Computed values

Formula; Symmetry; System; Functional; Remark; Result
monoclinic HfO2; P21/c; Ti on Hf's site next to a vacancy of O, charge +1, spin 1/2, on the O site with 3 Hf at a mean 2.08 Å, about C1 symmetry, nucleus: O with 2 Hf at 2.00 to 2.10 Å and 1 Ti at 2.11 Å, 2.11 Å from the atom with the most spin; PBEsol on HSE06 geometries; -; "isotropic ¹⁷O hyperfine coupling a 3.84 MHz; axial ¹⁷O hyperfine coupling b (A∥ = a + 2b) -2.52 MHz; quadrupole coupling eQVzz/h of ¹⁷O 1.73 MHz; net spin on the atom (in its Voronoi cell) 0.027 electrons"
low quartz (silica); -; gold substituting for silicon (Au(Si)), charge 0, spin 1/2, about C1 symmetry, nucleus: O with 1 Si at 1.61 Å and 1 Au at 1.92 Å, part of the defect, 2.64 Å from the atom with the most spin; DD-PBE0 on HSE06 geometries; -; "isotropic ¹⁷O hyperfine coupling a -2.43 MHz; axial ¹⁷O hyperfine coupling b (A∥ = a + 2b) -1.58 MHz; quadrupole coupling eQVzz/h of ¹⁷O -8.57 MHz; net spin on the atom (in its Voronoi cell) 0.001 electrons"
HfZrO4; Pc; Al on Hf's site, polar orthorhombic phase, Hf and Zr in alternate (001) planes, charge +1, spin 1, about C1 symmetry, nucleus: O with 2 Hf at 2.09 to 2.19 Å, 1 Zr at 2.23 Å and 1 O at 2.26 Å, 4.97 Å from the atom with the most spin; r2SCAN on HSE06 geometries; "a lower, rearranged state exists; in a test radical the isotropic part was over 25% off the all-electron value"; "isotropic ¹⁷O hyperfine coupling a -35.6 MHz; axial ¹⁷O hyperfine coupling b (A∥ = a + 2b) -28.4 MHz"
monoclinic ZrO2; P21/c; interstitial H next to interstitial H, charge -1, spin 1/2, about C1 symmetry, nucleus: O with 4 Zr at 2.15 to 2.28 Å, 2.16 Å from the atom with the most spin; PBEsol on HSE06 geometries; this charge is never the stable one; "isotropic ¹⁷O hyperfine coupling a 1.85 MHz; axial ¹⁷O hyperfine coupling b (A∥ = a + 2b) -5.35 MHz; quadrupole coupling eQVzz/h of ¹⁷O 0.37 MHz; net spin on the atom (in its Voronoi cell) 0.061 electrons"
InGaZnO4; P2/m; Rh on Ga's site, Ga and Zn ordered in rows, charge +1, spin 1/2, about Cs symmetry, nucleus: O with 1 Rh at 1.99 Å and 3 In at 2.22 to 2.28 Å, 1.99 Å from the atom with the most spin; DD-PBE0 on HSE06 geometries; -; "isotropic ¹⁷O hyperfine coupling a -1.35 MHz; axial ¹⁷O hyperfine coupling b (A∥ = a + 2b) -1.91 MHz; quadrupole coupling eQVzz/h of ¹⁷O -4.49 MHz; net spin on the atom (in its Voronoi cell) 0.001 electrons"
tetragonal strontium titanate; I4/mcm; vacant titanium site (Va(Ti)), charge -3, spin 1/2, about C1 symmetry, nucleus: O with 2 Ti at 1.97 to 2.07 Å and 3 Sr at 2.70 to 2.80 Å, 2.33 Å from the atom with the most spin; DD-PBE0 on HSE06 geometries; "this charge is never the stable one; some of the distortion may be the host's own"; "isotropic ¹⁷O hyperfine coupling a -44.2 MHz; axial ¹⁷O hyperfine coupling b (A∥ = a + 2b) -46.7 MHz; quadrupole coupling eQVzz/h of ¹⁷O -4.43 MHz; net spin on the atom (in its Voronoi cell) 0.290 electrons"
B4 zinc oxide; -; complex of nitrogen substituting for oxygen and nitrogen substituting for oxygen (N(O)–N(O)), charge -1, spin 1/2, about Cs symmetry, nucleus: O with 4 Zn at 1.97 to 2.00 Å, 3.25 Å from the atom with the most spin, mean of 2 alike; DD-PBE0 on HSE06 geometries; -; "isotropic ¹⁷O hyperfine coupling a -3.58 MHz; axial ¹⁷O hyperfine coupling b (A∥ = a + 2b) -2.63 MHz; quadrupole coupling eQVzz/h of ¹⁷O 0.18 MHz; net spin on the atom (in its Voronoi cell) 0.014 electrons"
corundum (alumina); -; complex of a vacant oxygen site and an interstitial hydrogen atom (Va(O)–H(i)), charge 0, spin 1/2, about C1 symmetry, nucleus: O with 4 Al at 1.82 to 2.00 Å, 4.52 Å from the atom with the most spin; r2SCAN on HSE06 geometries; "this charge is never the stable one; in a test radical the isotropic part was over 25% off the all-electron value"; "isotropic ¹⁷O hyperfine coupling a -46.0 MHz; axial ¹⁷O hyperfine coupling b (A∥ = a + 2b) -4.36 MHz"
β-Ga2O3; C2/m; Na on Ga's site, charge -1, spin 1/2, on the Ga site with 6 O at a mean 2.00 Å, about C1 symmetry, nucleus: O with 2 Ga at 1.77 to 1.78 Å and 1 Na at 2.11 Å, 3.18 Å from the atom with the most spin; PBEsol on HSE06 geometries; -; "isotropic ¹⁷O hyperfine coupling a -5.43 MHz; axial ¹⁷O hyperfine coupling b (A∥ = a + 2b) -15.4 MHz; net spin on the atom (in its Voronoi cell) 0.102 electrons"
c-indium oxide; -; complex of germanium substituting for indium and nitrogen substituting for oxygen (Ge(In)–N(O)), charge +3, spin 1/2, on the In site with 6 O at a mean 2.19 Å, about C1 symmetry, nucleus: O with 1 Ge at 1.93 Å and 3 In at 2.19 to 2.28 Å, 2.87 Å from the atom with the most spin; DD-PBE0 on HSE06 geometries; -; "isotropic ¹⁷O hyperfine coupling a -6.24 MHz; axial ¹⁷O hyperfine coupling b (A∥ = a + 2b) -3.14 MHz; quadrupole coupling eQVzz/h of ¹⁷O -3.44 MHz; net spin on the atom (in its Voronoi cell) 0.017 electrons"
rutile germanium dioxide; P4_2/mnm; vacant germanium site (Va(Ge)), charge -1, spin 1/2, about Cs symmetry, nucleus: O with 2 Ge at 1.76 to 1.77 Å, 2.24 Å from the atom with the most spin, mean of 2 alike; r2SCAN on HSE06 geometries; "the state is in doubt; in a test radical the isotropic part was over 25% off the all-electron value"; "isotropic ¹⁷O hyperfine coupling a -52.2 MHz; axial ¹⁷O hyperfine coupling b (A∥ = a + 2b) -9.35 MHz"
rutile titanium dioxide; -; vacant oxygen site (Va(O)), charge 0, spin 1, about C1 symmetry, nucleus: O with 3 Ti at 1.87 to 2.03 Å, 2.03 Å from the atom with the most spin, the higher in isotropic coupling's size of 2 such; HSE; -; "isotropic ¹⁷O hyperfine coupling a 3.00 MHz; axial ¹⁷O hyperfine coupling b (A∥ = a + 2b) -1.35 MHz; quadrupole coupling eQVzz/h of ¹⁷O 1.37 MHz; field-gradient asymmetry η 0.85; net spin on the atom (in its Voronoi cell) 0.014 electrons; net s spin on the atom (in its PAW sphere) -0.001 electrons"
sinoite (disilicon dinitride oxide); -; vacant oxygen site (Va(O)), charge -1, spin 1/2, about C1 symmetry, nucleus: O with 2 Si at 1.63 Å, 3.64 Å from the atom with the most spin; HSE; -; "isotropic ¹⁷O hyperfine coupling a -9.50 MHz; axial ¹⁷O hyperfine coupling b (A∥ = a + 2b) -3.59 MHz; quadrupole coupling eQVzz/h of ¹⁷O -4.83 MHz; field-gradient asymmetry η 0.16; net spin on the atom (in its Voronoi cell) 0.040 electrons; net s spin on the atom (in its PAW sphere) 0.001 electrons"